Crystal; Symmetry; Method; Result
tetragonal GaSi2Sb; No. 111; r2SCAN+rVV10; "ρ 4.30 g/cc; E_coh per atom 3.89 eV atom⁻¹"
Ti2VAl; P42/mmc; r²SCAN; "ρ 4.51 g/cc; E_compound − E_competing phases 82 meV/atom; E_coh per atom 4.62 eV atom⁻¹; DOS at EF 1.07 per eV per atom"
tetragonal TiTaF7; No. 139; r2SCAN+U+rVV10; ρ 5.40 g/cc
MgSb5; P3m1; r2SCAN+rVV10; "ρ 5.91 g/cc; E_compound − E_competing phases 24 meV/atom; E_coh per atom 2.74 eV atom⁻¹; DOS at EF 0.10 per eV per atom"